A surface Ti atom (bonded to 5 N, and to Si of the adsorbate; 0.1 Å below the adsorbate-free surface's top heavy atom) beside reacted SiHCl3 (split into Cl2HSi (on Ti) and Cl (on Ti)) on clean TiN(100) slab (areal coverage of 0.86 per square nanometer) was studied in PBEsol ΔSCF on r2SCAN+rVV10 geometries (remark: its lab check passed, but had no case like this; its calibration, in a metal, may not carry over; other products may be lower), where its Ti 2p3/2 core-electron binding energy (CEBE) from E_F on a scale anchored to one measured line equals 454.72 eV.